r2SCAN gives Nb1 Pt2 Zn1 (P4/mmm) an unscreened free-electron (Drude) plasma energy of 5.70 eV, a lowest plasmon excitation energy of 12.53 eV, a Q_LSP (−ε′/ε″) at 633 nm of 0.04, a solar energy absorption of an opaque layer of 39 %, a luminous transmittance of a 10 nm thick film of 19 % and a hyperbolic spectral bandwidth Δ(ħω) of 0.00 eV. r2SCAN gives Co1 Er1 In5 (P4/mmm) an unscreened free-electron (Drude) plasma energy of 4.42 eV, a lowest unscreened intraband plasma energy over electric-field directions of 3.54 eV, a lowest plasmon excitation energy of 12.61 eV, a solar energy absorption of an opaque layer of 39 %, a luminous transmittance of a 10 nm thick film of 11 % and a hyperbolic spectral bandwidth Δ(ħω) of 0.00 eV. r2SCAN gives Ca5 In1 Mg4 (P4/mmm) an unscreened free-electron (Drude) plasma energy of 5.14 eV, a lowest unscreened intraband plasma energy over electric-field directions of 4.74 eV, a lowest plasmon excitation energy of 9.92 eV, a Q_LSP (−ε′/ε″) at 633 nm of 0.75, a solar energy absorption of an opaque layer of 31 % and a luminous transmittance of a 10 nm thick film of 40 %. r2SCAN predicts that Y2RhGe2 (P4/mbm) has an unscreened free-electron (Drude) plasma energy of 3.10 eV, a lowest plasmon excitation energy of 15.95 eV, a solar energy absorption of an opaque layer of 53 %, a luminous transmittance of a 10 nm thick film of 25 %, a hyperbolic spectral bandwidth Δ(ħω) of 0.00 eV and a mean imaginary dielectric constant ε₂ due to interband transitions at wavelengths of 800 to 2500 nm of 18. r2SCAN gives Ca3 In2 Y1 (Pmc2₁) an unscreened free-electron (Drude) plasma energy of 1.81 eV, a lowest unscreened intraband plasma energy over electric-field directions of 1.37 eV, a lowest plasmon excitation energy of 11.12 eV, a Q_LSP (−ε′/ε″) at 633 nm of 0.20, a solar energy absorption of an opaque layer of 44 % and a luminous transmittance of a 10 nm thick film of 32 %. r2SCAN gives Zr3Ta2Ge3 (P63/mcm) an unscreened free-electron (Drude) plasma energy of 2.75 eV, a lowest unscreened intraband plasma energy over electric-field directions of 2.02 eV, a lowest plasmon excitation energy of 18.96 eV, a solar energy absorption of an opaque layer of 46 %, a luminous transmittance of a 10 nm thick film of 21 % and a hyperbolic spectral bandwidth Δ(ħω) of 0.00 eV. r2SCAN gives Ni8 Si1 (I4/mmm) an unscreened free-electron (Drude) plasma energy of 5.49 eV, a lowest unscreened intraband plasma energy over electric-field directions of 5.38 eV, a Q_LSP (−ε′/ε″) at 633 nm of 0.53, a solar energy absorption of an opaque layer of 30 %, a luminous transmittance of a 10 nm thick film of 21 % and a mean imaginary dielectric constant ε₂ due to interband transitions at wavelengths of 800 to 2500 nm of 45. r2SCAN predicts that Ag6 In1 Mg1 (P4/mmm) has an unscreened free-electron (Drude) plasma energy of 7.64 eV, a lowest unscreened intraband plasma energy over electric-field directions of 7.52 eV, a Q_LSP (−ε′/ε″) at 633 nm of 1.6, a solar energy absorption of an opaque layer of 17 %, a luminous transmittance of a 10 nm thick film of 38 % and a hyperbolic spectral bandwidth Δ(ħω) of 0.00 eV. r2SCAN predicts that Ba1 Ga4 (I4/mmm) has an unscreened free-electron (Drude) plasma energy of 4.80 eV, a lowest unscreened intraband plasma energy over electric-field directions of 3.56 eV, a lowest plasmon excitation energy of 12.13 eV, a solar energy absorption of an opaque layer of 38 %, a luminous transmittance of a 10 nm thick film of 17 % and a hyperbolic spectral bandwidth Δ(ħω) of 0.00 eV. r2SCAN predicts that Mg1 Sr1 Zn1 (P2₁/c) has an unscreened free-electron (Drude) plasma energy of 3.27 eV, a lowest unscreened intraband plasma energy over electric-field directions of 2.68 eV, a lowest plasmon excitation energy of 9.77 eV, a Q_LSP (−ε′/ε″) at 633 nm of 1.3, a solar energy absorption of an opaque layer of 27 % and a luminous transmittance of a 10 nm thick film of 39 %. r2SCAN gives Ga1 In4 Sr5 (P4/mmm) an unscreened free-electron (Drude) plasma energy of 5.43 eV, a lowest unscreened intraband plasma energy over electric-field directions of 5.32 eV, a lowest plasmon excitation energy of 10.15 eV, a Q_LSP (−ε′/ε″) at 633 nm of 0.98, a solar energy absorption of an opaque layer of 33 % and a luminous transmittance of a 10 nm thick film of 39 %. r2SCAN predicts that SrTaNbIr2 (I-4m2) has an unscreened free-electron (Drude) plasma energy of 3.74 eV, a lowest unscreened intraband plasma energy over electric-field directions of 2.91 eV, a lowest plasmon excitation energy of 14.27 eV, a solar energy absorption of an opaque layer of 51 %, a luminous transmittance of a 10 nm thick film of 32 % and a hyperbolic spectral bandwidth Δ(ħω) of 0.00 eV. r2SCAN gives Ni3 P4 Pd1 Y2 (P4̄m2) an unscreened free-electron (Drude) plasma energy of 3.87 eV, a lowest unscreened intraband plasma energy over electric-field directions of 2.97 eV, a lowest plasmon excitation energy of 18.47 eV, a solar energy absorption of an opaque layer of 45 %, a luminous transmittance of a 10 nm thick film of 26 % and a hyperbolic spectral bandwidth Δ(ħω) of 0.00 eV. r2SCAN predicts that Mg1 Sb2 Zn2 (P3̄m1) has an unscreened free-electron (Drude) plasma energy of 1.87 eV, a lowest unscreened intraband plasma energy over electric-field directions of 1.78 eV, a lowest plasmon excitation energy of 13.91 eV, a solar energy absorption of an opaque layer of 55 %, a luminous transmittance of a 10 nm thick film of 20 % and a hyperbolic spectral bandwidth Δ(ħω) of 0.00 eV. r2SCAN predicts that Au4 Ca1 Mg3 (P4/mmm) has an unscreened free-electron (Drude) plasma energy of 7.29 eV, a lowest unscreened intraband plasma energy over electric-field directions of 7.23 eV, a lowest plasmon excitation energy of 10.26 eV, a Q_LSP (−ε′/ε″) at 633 nm of 1.6, a solar energy absorption of an opaque layer of 16 % and a luminous transmittance of a 10 nm thick film of 30 %. r2SCAN gives Ba2Au2Al6Si3 (I4mm) an unscreened free-electron (Drude) plasma energy of 3.13 eV, a lowest unscreened intraband plasma energy over electric-field directions of 1.79 eV, a lowest plasmon excitation energy of 13.01 eV, a solar energy absorption of an opaque layer of 42 %, a luminous transmittance of a 10 nm thick film of 19 % and a hyperbolic spectral bandwidth Δ(ħω) of 0.00 eV.